First-principles data

Crystal & System & Functional & Remark & Result \\
\hline
OH-terminated amorphous Al$_2$O$_3$ (7.2 OH nm⁻²) & reaction O-H* + Hf(NMe2)4 → O-Hf(NMe2)3* + HNMe2 (Hf(NMe2)4 = tetrakis(dimethylamido)hafnium) at a full inhibitor layer of acetylacetone (enol) (bound by Hacac + OH* → C5H7O2* + H2O; 3.6 per nm²), at a gas pressure of 10 Pa, in a 1.11 nm² simulation cell & transition-state theory on optB88-vdW//r2SCAN+rVV10 & not checked against measurements; from a constrained structure, not a true saddle; one patch of a glass that a learned potential made; the slab has a lower form; with estimated vibrations & log10 of the net turnover frequency in s⁻¹ at 150 °C, neglecting competing reactions -16.4; log10 of the net turnover frequency in s⁻¹ at 250 °C, neglecting competing reactions -14.3; log10 of the net turnover frequency in s⁻¹ at 350 °C, neglecting competing reactions -12.8 \\
methylated a-SiO$_2$ slab modeling SiOCH, bearing 2.8 Si-CH$_3$ groups and 1.4 OH groups per nm² & reaction O-H* + IMe → O* and (IMe·H)* (IMe = 1,3-dimethylimidazol-2-ylidene), at a gas pressure of 10 Pa, in a 1.45 nm² simulation cell & transition-state theory on rev-vdW-DF2//r2SCAN+rVV10 & this method missed its lab check on sticking probabilities; one patch of a glass that a learned potential made; the product can fall back, so it assumes a further step that takes 1 s; the slab may have a lower form & log10 of the net turnover frequency in s⁻¹ at 150 °C, neglecting competing reactions 1.3; log10 of the net turnover frequency in s⁻¹ at 250 °C, neglecting competing reactions -1.2; log10 of the net turnover frequency in s⁻¹ at 350 °C, neglecting competing reactions -3.2; log10 of the net turnover frequency in s⁻¹ at 450 °C, neglecting competing reactions -4.7 \\
OH-terminated amorphous HfO$_2$ (6.7 OH nm⁻²) & reaction WCl5 → WCl4* + Cl*, at a gas pressure of 10 Pa, in a 1.19 nm² simulation cell & transition-state theory on ωB97M-V//r2SCAN+rVV10 & r2SCAN+rVV10 missed its lab check on sticking probabilities; a higher saddle may lie on the way; includes a rearrangement of the surface; one patch of a glass that a learned potential made; other bonds change too; the product can fall back, so it assumes a further step that takes 1 s & log10 of the net turnover frequency in s⁻¹ at 150 °C, neglecting competing reactions 4.1; log10 of the net turnover frequency in s⁻¹ at 250 °C, neglecting competing reactions 4.1; log10 of the net turnover frequency in s⁻¹ at 350 °C, neglecting competing reactions 3.9; log10 of the net turnover frequency in s⁻¹ at 450 °C, neglecting competing reactions 3.6 \\
clean TiN (100) facet & reaction Ru(chd)(CO)3 → Ru(chd)(CO)2* + CO* (Ru(chd)(CO)3 = tricarbonyl(1,3-cyclohexadiene)ruthenium) at a full inhibitor layer of acetic acid (bound by AcOH → C2H3O2* + ½ H2; 5.6 per nm²), less one molecule per cell,, at a gas pressure of 10 Pa, in a 1.78 nm² simulation cell & transition-state theory on r2SCAN+rVV10 & not checked against measurements; from a constrained structure, not a true saddle; its electronic state is in doubt; the product can fall back, so it assumes a further step that takes 1 s; with estimated vibrations & log10 of the net turnover frequency in s⁻¹ at 150 °C, neglecting competing reactions -12.2; log10 of the net turnover frequency in s⁻¹ at 250 °C, neglecting competing reactions -12.7; log10 of the net turnover frequency in s⁻¹ at 350 °C, neglecting competing reactions -13.1 \\